Compound & System & Method & Remark & Result \\
\hline
clean monoclinic ZrO₂(001) surface & etch step *OH + *OH → *O + H2O(g) (H2O forming from OH and a neighbouring OH; once the site has reacted with 2 HCl), 1.07 nm² surface cell & RPBE//r2SCAN+rVV10 & not checked against measurements; the product is barely a minimum; the surface is metastable, as it has a lower form & energy required to desorb the volatile reaction product -0.06 eV \\
antipolar orthorhombic (Pbca) ZrO2 with N on 1.56% of the anion sites and Cl on 1.56% of the anion sites & Zr₃₂O₆₂NCl periodic cell, no epitaxial constraint, relaxed lattice & r2SCAN+rVV10 & - & Cl effective coordination number 3.2; mean bond distance of Cl to its bonded neighbours 2.485 Å \\